Simulation summary

Cs1 Lu7 Se11 (Cmce, orthorhombic) (structure relaxed with r2SCAN+rVV10) was studied in G0W0@r2SCAN, where its computed least direct gap equals 2.94 eV.